Computed values

Crystal & System & Method & Remark & Surface stress σs parallel to the 5.06 Å side of the cell (+ tensile, − compressive) [N/m] & Surface stress in the in-plane direction orthogonal to the 5.06 Å edge of the surface cell (positive values tensile) [N/m] & Shear surface stress along the 5.06 Å cell edge (absolute value) [N/m] \\
\hline
free-standing (001) slab of polar orthorhombic (Pca21) ZrO₂ with 8 cation layers & polarization along the c axis, (1×2) surface cell, 1 O²⁻ added to the positive side and 1 removed from the negative side per 53 Å² & r2SCAN+rVV10 & not checked against measurements & 0.23 & 1.75 & 0.51 \\